Calculated properties

Y<sub>2</sub>SnTe<sub>4</sub> [C2/m] by LDA → lowest zone-centre optic mode frequency (negative when imaginary) 56.46 cm⁻¹
CsPN<sub>2</sub> [Fd-3m] by LDA → calculated lowest direct band-gap energy E<sub>dir</sub> 3.005 eV
CuPt-type InAlP<sub>2</sub>, under biaxial strain of -1% in the (0001) plane by GFN1-xTB (tight binding) → cell volume per atom 23.5 Å³/atom
Ca<sub>2</sub>Pd<sub>3</sub>Si [R-3m], under biaxial strain of +1% in the (11-20) plane by r²SCAN → density of electronic states g(E) within roughly 0.2 eV on either side of the Fermi level 0.280 states/eV per atom, elastic strain energy 2.338 meV per atom, average in-plane stress (σ<sub>xx</sub> + σ<sub>yy</sub>)/2 (tensile > 0) 1.954 GPa